DFT results

We ran HSE06 on a N–N defect pair (N_O–N_O) in bixbyite Y2O3 (charge -1, spin 1/2, about C2 symmetry, nucleus: Y with 5 O at 2.25 to 2.35 Å and 1 N at 2.35 Å, 2.35 Å from the atom with the most spin, mean of 2 alike) (remark: this charge is never the stable one; the isotropic part lacks core polarization) and found that its isotropic ⁸⁹Y hyperfine coupling a is -28.0 MHz and its axial ⁸⁹Y hyperfine coupling b (A∥ = a + 2b) is -5.08 MHz.
We ran r²SCAN on HSE06 geometries on Y on Hf's site next to interstitial Cu in monoclinic HfO2 [P21/c] (charge +1, spin 1/2, about C1 symmetry, nucleus: Y with 7 O at 2.16 to 2.34 Å, part of the defect, 3.0 Å from the atom with the most spin) (remark: hardly checked against measurements for such a metal; the isotropic part lacks core polarization) and found that its isotropic ⁸⁹Y hyperfine coupling a is 1.34 MHz and its axial ⁸⁹Y hyperfine coupling b (A∥ = a + 2b) is 0.05 MHz.
We ran HSE06 on a Ti–Y defect pair (Ti_Hf–Y_Zr) in ZrHfO4 [Pc] (polar orthorhombic phase, Hf and Zr in alternate (001) planes, charge 0, spin 1/2, about C1 symmetry, nucleus: Y with 8 O at 2.16 to 3.02 Å, part of the defect, 2.38 Å from the atom with the most spin) (remark: hardly checked against measurements for such a metal; a lower, rearranged state exists; the isotropic part lacks core polarization) and found that its isotropic ⁸⁹Y hyperfine coupling a is 0.66 MHz and its axial ⁸⁹Y hyperfine coupling b (A∥ = a + 2b) is -0.46 MHz.